Simulation summary

GGA-PBEsol predicts that Sr3Al2As3P (C2, #5) (ε = +2.4% along [100], all other strain components zero) has a min. optical phonon freq. at Γ (imag. as negative) of 54.43 cm⁻¹.

PET-OMat-S (machine-learned potential) predicts that NbAu3 (Pmmn, #59) has a min. optical phonon freq. at Γ (imag. as negative) of 56.39 cm⁻¹.

HSE gives ordered Sr0.5Ca0.5Sb2 (P-1, #2) (+0.5% biaxial strain parallel to (001)) an average volume per atom of 30.9 A^3/atom.

vdW-DF2 gives Li3Sr3P2Sb (P-62m) (remark: without LO-TO splitting) a highest phonon wavenumber at q = 0 (without LO–TO splitting) of 313 cm⁻¹.

GGA-PBEsol predicts that Be2Mg2SeTe3 (P-4m2, #115) has an average electron effective mass of 0.29 mₑ.

LDA predicts that ZrCo5 (F-43m, #216) has a formation enthalpy of -0.16 eV atom⁻¹.

r²SCAN gives NaIrS2 (P-3m1) a reciprocal of the direction-averaged inverse hole effective mass of 0.910 mₑ.

HSE06+D3(BJ) predicts that Pt3SSe2Te3 (P3m1) has a bulk modulus K of 85 GPa.

LDA gives MnCoNi3 (Cm, #8) a theoretical Eg of 0.00 eV.

WC gives Ti5Cu3 (P4/mmm, #123) a DOS near EF (about ±0.2 eV) of 0.839 states/eV per atom.

When unstrained BeTe (F-43m) is measured, the band gap is 2.8 eV (indirect). revPBE0 predicts that B3 BeTe (+2.25% [110]/[001] shear strain) has a theoretical Eg of 3.34 eV.

HSE gives PdSnSb2 (Cmmm) a DOS near EF (about ±0.2 eV) of 0.430 states/eV per atom and a Fermi-surface average of vF of 8.330 10⁵ m/s.